DFT results

| compound | symmetry | system | functional | result |
|---|---|---|---|---|
| SrGeV2O8 | C2/m | (100) surface, 8.4 Å film | HSE06 | mean nearest-neighbour (NN) spacing 1.740 Å; slab thickness between the outermost nuclei 7.663 Å; minimum nearest-neighbour distance 1.597 Å |
| Sc2RuNi | P4/mmm | Cu at the Ni position (Cu_{Ni}), 1 in 8 | r²SCAN+SOC | D(E) averaged from about 0.4 eV below to about 0.4 eV above E_F 0.431 states/eV per atom |
| Mg8Au3Bi2 | Cmmm | (010) surface, 21.9 Å film | HSE12s | D(E) averaged from about 0.2 eV below to about 0.2 eV above E_F 0.243 states/eV per atom |
| Ba4SrCa2 | R-3m | Ta at the Ca position (Ta_{Ca}), 25% Ta | HSE12s | D(E) averaged from about 0.4 eV below to about 0.4 eV above E_F 1.301 states/eV per atom |
| Ga2Al2PSb3 | Cm | - | r²SCAN | cell volume per atom 26.7 Å³ per atom |
| CsZnAs | C2/m | P at the As position (P_{As}), 1 in 12 | PBEsol | ΔE_sub 0.07 eV |
| Sr2Cu4Ga3Sn | P-4m2 | neutral Cu vacancy (site 3 of 3), 30-atom cell, from the pure elements | r²SCAN | defect formation enthalpy ΔH_f 0.52 eV |
| BaScO3 | Pm-3m | - | LDA | D(E) averaged from about 0.4 eV below to about 0.4 eV above E_F 0.997 states/eV per atom |